Computed values

C8H12N4 (#2) (under uniaxial strain of -1.2% in the [001] direction) was studied in rVV10, where its E_strain equals 0.032 meV atom⁻¹ and its σ (uniaxial, tension positive) equals -0.102 GPa.
Within DFT-r2SCAN, Pd4Cu3Sn2 (C2/m) (+2% biaxial strain in the (100) plane) (remark: doubtful) is found to have an E_strain of 8.791 meV atom⁻¹.
Within DFT-r2SCAN, Ga2Al2NP3 (#156) (+3% axial strain along [0001] at fixed cross-section) is found to have an E_strain of 10.87 meV atom⁻¹ and a σ (uniaxial, tension positive) of 6.428 GPa.
Within HISS, Ti2Sn (#194) (under uniaxial strain of +1.5% in the [11-20] direction) is found to have an E_strain of 2.592 meV atom⁻¹ and a σ (uniaxial, tension positive) of 3.045 GPa.
Within DFT-PBEsol, rutile MgF2 (P42/mnm) (-1% biaxial strain in the (001) plane) is found to have an E_strain of 1.670 meV atom⁻¹ and a mean in-plane stress σ∥ (positive = tensile) of -1.941 GPa.
Within PET-MAD-S 1.6 (machine-learned potential), MgCdZnHgTe4 (#25) (under uniaxial strain of -2% in the [010] direction) is found to have an E_strain of 1.884 meV atom⁻¹ and a σ (uniaxial, tension positive) of -0.910 GPa.
Mo2VReTe8 (#44) (+2% biaxial strain in (010), no Poisson relaxation) was studied in r²SCAN+rVV10, where its E_strain equals 9.549 meV atom⁻¹ and its mean in-plane stress σ∥ (positive = tensile) equals 2.925 GPa.
PuNTe (P4/nmm) (+2% biaxial strain in the (001) plane) was studied in SevenNet-l3i5 (machine-learned potential), where its E_strain equals 16.49 meV atom⁻¹ and its mean in-plane stress σ∥ (positive = tensile) equals 7.808 GPa.
PtAg3Cu4 (#25) ((100)-plane biaxial strain: +1.5%) was studied in MACE-MPA-0 (machine-learned potential), where its E_strain equals 1.995 meV atom⁻¹ and its mean in-plane stress σ∥ (positive = tensile) equals 1.356 GPa.
Within DFT (LDA), BaRh3Zn2 (#191) ((0001)-plane biaxial strain: -3.6%) is found to have an E_strain of 36.55 meV atom⁻¹ and a mean in-plane stress σ∥ (positive = tensile) of -9.979 GPa.
Within AM05, SiGe7 (#115) (under uniaxial strain of +3% in the [001] direction) is found to have an E_strain of 6.129 meV atom⁻¹ and a σ (uniaxial, tension positive) of 2.875 GPa.
Within DFT-PBEsol, As4Te3 (R-3m) (-0.8% biaxial strain in the (0001) plane) is found to have an E_strain of 1.092 meV atom⁻¹ and a mean in-plane stress σ∥ (positive = tensile) of -0.859 GPa.
Within DFT-r2SCAN, K4Ta3NbO12 (#229) ((111)-plane biaxial strain: -1%) is found to have an E_strain of 3.248 meV atom⁻¹ and a mean in-plane stress σ∥ (positive = tensile) of -3.855 GPa.
Within EAM (force field), Fe5Co2Pd (#119) ((001)-plane biaxial strain: +1.5%) is found to have an E_strain of 2.824 meV atom⁻¹ and a mean in-plane stress σ∥ (positive = tensile) of 2.554 GPa.
Within MS-B86bl, MnFe2Si (#225) (+3% biaxial strain in (001), no Poisson relaxation) (remark: doubtful: the reference from which the result counts may be unsound) is found to have an E_strain of 18.56 meV atom⁻¹.
indium(I) bromide (#63) ((010)-plane biaxial strain: -3%) was studied in PET-OMAD-S+D3(BJ) (machine-learned potential), where its E_strain equals 8.159 meV atom⁻¹ and its mean in-plane stress σ∥ (positive = tensile) equals -1.557 GPa.
Within DFT-r2SCAN, β-copper gallium oxide (under uniaxial strain of -2.4% in the [001] direction) is found to have an E_strain of 2.648 meV atom⁻¹, a σ (uniaxial, tension positive) of -3.014 GPa and a median of the energy distribution of optical transitions of 4.387 eV.
HfNi6Ge6 (#191) ((0001)-plane biaxial strain: +0.75%) was studied in MACE-MPA-0 (machine-learned potential), where its E_strain equals 1.358 meV atom⁻¹ and its mean in-plane stress σ∥ (positive = tensile) equals 2.078 GPa.
Within PET-OMat-S (machine-learned potential), MnFe11Ir4 (#221) (+1.6% biaxial strain in (001), no Poisson relaxation) is found to have an E_strain of 7.318 meV atom⁻¹ and a mean in-plane stress σ∥ (positive = tensile) of 5.737 GPa.
Within DFT-PBEsol, AuAg4CuSn4 (#6) (+2% biaxial strain in (001), no Poisson relaxation) is found to have an E_strain of 7.976 meV atom⁻¹ and a mean in-plane stress σ∥ (positive = tensile) of 3.104 GPa.
Within MACE-MPA-0 (machine-learned potential), hexalithium uranate (#166) (under uniaxial strain of +1% in the [1-100] direction) is found to have an E_strain of 0.424 meV atom⁻¹ and a σ (uniaxial, tension positive) of 1.152 GPa.
Fe2AlB2 (#65) (under uniaxial strain of +1.2% in the [100] direction) was studied in CHGNet 0.3.0 (machine-learned potential), where its E_strain equals 0.620 meV atom⁻¹ and its σ (uniaxial, tension positive) equals 1.755 GPa.
anti-CdI2-type dititanium oxide (#164) (under uniaxial strain of -2% in the [1-100] direction) was studied in CHGNet 0.3.0 (machine-learned potential), where its E_strain equals 1.051 meV atom⁻¹ and its σ (uniaxial, tension positive) equals -1.558 GPa.
Al2B6N5P3 (#156) (under uniaxial strain of +2% in the [1-100] direction) was studied in SevenNet-0 (machine-learned potential), where its E_strain equals -12.70 meV atom⁻¹ and its σ (uniaxial, tension positive) equals -5.110 GPa.